Calculated properties

formula; symmetry; system; functional; remark; generalised configuration coordinate offset ΔQ between the -3 and -4 charge states [amu^½ Å]; largest atom displacement on changing charge state, -3/-4 [Å]
monoclinic HfO2; P2_1/c, #14; point defect Rh_Hf, spin magnetic moments of 0 and 1 μB in charge states -3 and -4, respectively, metastable in charge state -3; HISS; one charge is never the lowest (negative U); 3.69; 0.48